| formula | space group | case | method | remark | result |
|---|---|---|---|---|---|
| SiC | P3m1 | Cu substituting for Si (site 5 of 5), 1 in 35 | DFT (LDA) | doubtful: it includes the strain energy of another functional's geometry | energy of substitution 5.48 eV |
| CaZnGe(11-20) | P6_3/mmc | 4.2 Å slab | DFT-HSE06 | - | calculated smallest direct gap 0.266 eV |